With r2SCAN with semicore states, we obtain for an O atom (bonded to 1 In and 2 Zn at 1.86 to 2.03 Å) in non-crystalline In–Ga–Zn oxide with [In]:[Ga]:[Zn] = 5:1:6 (defect-free, melt-quenched sample 5) (remark: such values missed their lab check; a learned potential made the glass) a ¹⁷O quadrupolar coupling constant C_Q of 4.18 MHz.